Task: estimate the DFT-r2SCAN result for FeNi2Al4 [R-3m, no. 166].
Answer: ΔH_f -0.51 eV atom⁻¹